Simulation summary

Q: What does r²SCAN give for Ba₂ScBiO₆ (R3̄) (under biaxial strain of -1% in the (0001) plane) (remark: doubtful)?
A: The softest optical mode frequency at q = 0 (negative if unstable) is -32.31 cm⁻¹.

Task: estimate the HSE06 result for K₂BrClF₂ (I4mm).
Answer: calculated energy gap 3.83 eV

Q: What does PBEsol give for CaCo₃SnGe (P6̄m2) (same cell size and shape as CaRh₃SnGe)?
A: The mean NN distance is 2.617 Å and the mean bond length between the Co site and its 8 nearest neighbours is 2.696 Å.

Q: What does r²SCAN give for ordered InP₀.₈As₀.₂ (I4̄m2)?
A: The me* is 0.06 m_0.